First-principles data

1. tetragonal W2S5O (I4/mmm): SCAN (remark: doubtful: it includes the strain energy of another functional's geometry) formation energy from the elements -0.30 eV/atom